We ran r²SCAN on Ca2MnNi4Ge3 in #115 and found that its plasma frequency is 3.12 eV, its rms Fermi velocity is 3.51 ×10⁵ m/s, its resistivity times mean free path is 18.4 ×10⁻¹⁶ Ω m², its lowest plasma frequency is 1.52 eV, its highest plasma frequency is 3.67 eV and its resistivity times mean free path along best axis is 13.4 ×10⁻¹⁶ Ω m².